According to DFT (r2SCAN), tetragonal Ca₄Li₂PNSe₂ [I4/mmm] (remark: doubtful: the cell and its end members may not have kept one structure) has an energy of mixing from LiCa2NSe and LiCa2PSe in the P4/mmm structure of -16.64 meV/atom.